| formula | symmetry | case | functional | average DOS within approximately ±0.2 eV of the Fermi level [states/eV per atom] | average Fermi velocity [10⁵ m/s] | spin polarization near EF [%] | largest atomic spin magnetic moment [μ_B] | strain energy [meV per atom] | mean biaxial stress (tension positive) [GPa] |
|---|---|---|---|---|---|---|---|---|---|
| Fe2PtPd | P4/mmm | +0.8% biaxial strain in the (001) plane | DFT-r2SCAN | 0.626 | 4.588 | -63.22 | 3.298 | 1.604 | 2.268 |